Computed values

We ran DFT (r2SCAN) on Ga5 Lu3 (Pnma, No. 62) and found that its Ga–Ga nearest-neighbor distance is 2.61 Å and its Lu–Ga nearest-neighbor distance is 2.77 Å.

We ran r²SCAN+rVV10 on Ag1 Bi1 Cl6 Tl1 (C2, No. 5) and found that its Ag–Cl nearest-neighbor distance is 2.48 Å, its Bi–Cl nearest-neighbor distance is 2.62 Å and its Tl–Cl nearest-neighbor distance is 3.02 Å.

When Ba2 Hg3 O14 Pd7 (C2/m, No. 12) is calculated with DFT (r2SCAN), the Pd–O nearest-neighbor distance is 1.98 Å, the Hg–O nearest-neighbor distance is 2.03 Å and the Ba–O nearest-neighbor distance is 2.66 Å.

When YCu9Ag2 (R-3m) is calculated with DFT (r2SCAN), the Cu–Cu nearest-neighbor distance is 2.42 Å, the Cu–Ag nearest-neighbor distance is 2.83 Å and the Y–Cu nearest-neighbor distance is 2.86 Å.

We ran DFT (r2SCAN) on FeRh4Zn2Ge (P4/mmm) and found that its Rh–Ge nearest-neighbor distance is 2.57 Å, its Rh–Zn nearest-neighbor distance is 2.57 Å and its Fe–Rh nearest-neighbor distance is 2.60 Å.

When Ca1 Mn1 O1 Se1 (Cmc21, No. 36) is calculated with DFT (r2SCAN), the Mn–O nearest-neighbor distance is 1.95 Å, the Ca–O nearest-neighbor distance is 2.30 Å and the Mn–Se nearest-neighbor distance is 2.58 Å.

When Ba2 Li3 Se6 U1 (C2/m, No. 12) is calculated with r²SCAN+rVV10, the Li–Se nearest-neighbor distance is 2.57 Å, the U–Se nearest-neighbor distance is 2.75 Å and the Ba–Se nearest-neighbor distance is 3.21 Å.

We ran r²SCAN+rVV10 on C8H20Cl4MoO2 (P21/c, No. 14) and found that its H–C nearest-neighbor distance is 1.08 Å, its C–O nearest-neighbor distance is 1.47 Å, its Mo–O nearest-neighbor distance is 2.06 Å and its Mo–Cl nearest-neighbor distance is 2.37 Å.

We ran r²SCAN+U on SrCeInCl6 (P-31c) and found that its Ce–Cl nearest-neighbor distance is 2.78 Å, its Sr–Cl nearest-neighbor distance is 2.90 Å and its In–Cl nearest-neighbor distance is 3.21 Å.

When Cu1 Fe3 Nb2 (P63/mmc, No. 194) is calculated with DFT (r2SCAN), the Fe–Fe nearest-neighbor distance is 2.37 Å, the Fe–Cu nearest-neighbor distance is 2.46 Å and the Nb–Cu nearest-neighbor distance is 2.82 Å.

When KCdNiCl6 (C2) is calculated with r²SCAN+U+rVV10, the Ni–Cl nearest-neighbor distance is 2.25 Å, the Cd–Cl nearest-neighbor distance is 2.53 Å and the K–Cl nearest-neighbor distance is 3.07 Å.

When N1 Sn1 Sr3 (P63/mmc, No. 194) is calculated with r²SCAN+rVV10, the Sr–N nearest-neighbor distance is 2.52 Å and the Sr–Sn nearest-neighbor distance is 3.66 Å.

We ran r²SCAN+U on Ni1 O24 P6 W3 (P1, No. 1) and found that its P–O nearest-neighbor distance is 1.47 Å, its W–O nearest-neighbor distance is 1.88 Å and its Ni–O nearest-neighbor distance is 2.02 Å.

When La2 O4 Sr1 (Cmcm, No. 63) is calculated with DFT (r2SCAN), the La–O nearest-neighbor distance is 2.35 Å and the Sr–O nearest-neighbor distance is 2.46 Å.

We ran r²SCAN+rVV10 on Te2 Tm1 (P4/nmm, No. 129) and found that its Te–Te nearest-neighbor distance is 3.11 Å and its Tm–Te nearest-neighbor distance is 3.11 Å.

When Cs2CmCl8 (C2/m, No. 12) is calculated with r²SCAN+rVV10, the Cl–Cl nearest-neighbor distance is 2.08 Å, the Cm–Cl nearest-neighbor distance is 2.64 Å and the Cs–Cl nearest-neighbor distance is 3.35 Å.

We ran r²SCAN+rVV10 on ordered Cs0.5K0.5CdCl3 (Cmcm, No. 63) and found that its Cd–Cl nearest-neighbor distance is 2.43 Å, its K–Cl nearest-neighbor distance is 3.16 Å and its Cs–Cl nearest-neighbor distance is 3.36 Å.

We ran r²SCAN+U+rVV10 on Al1 Br7 Mo1 (Pc, No. 7) and found that its Al–Br nearest-neighbor distance is 2.24 Å and its Mo–Br nearest-neighbor distance is 2.41 Å.

We ran DFT (r2SCAN) on KH2PO4 (P21) and found that its H–O nearest-neighbor distance is 1.00 Å, its P–O nearest-neighbor distance is 1.49 Å and its K–O nearest-neighbor distance is 2.68 Å.

When In1 Rh2 W1 (P4/mmm, No. 123) is calculated with DFT (r2SCAN), the Rh–W nearest-neighbor distance is 2.70 Å and the Rh–In nearest-neighbor distance is 2.84 Å.

When As2 La1 Ni2 Sc1 (P-3m1, No. 164) is calculated with DFT (r2SCAN), the Ni–As nearest-neighbor distance is 2.36 Å, the Sc–Ni nearest-neighbor distance is 2.80 Å and the La–As nearest-neighbor distance is 3.13 Å.

When Br6 Hg1 Np1 Pb1 (P-31c, No. 163) is calculated with r²SCAN+rVV10, the Np–Br nearest-neighbor distance is 2.78 Å, the Pb–Br nearest-neighbor distance is 3.02 Å and the Hg–Br nearest-neighbor distance is 3.40 Å.

We ran r²SCAN+rVV10 on Se8 Ta1 Ti3 (R-3m, No. 166) and found that its Ti–Se nearest-neighbor distance is 2.55 Å and its Ta–Se nearest-neighbor distance is 2.57 Å.

When Cr2Rh5 (C2/c) is calculated with DFT (r2SCAN), the Cr–Rh nearest-neighbor distance is 2.61 Å.